According to PBEsol on r²SCAN geometries, Ta on Ir's site at the intrinsic stacking fault on (111) in Ir (Fm-3m) (remark: not checked against measurements) has a segregation energy (on the site nearest the fault plane, negative if bound) of -0.317 eV.

According to r²SCAN, the Zr vacancy on Al-terminated L12 Al3Zr(110) (unreconstructed surface, lowest-energy termination) (remark: not checked against measurements) has an effective formation energy (against the bulk, stoichiometric crystal at 300 °C) of 1.38 eV.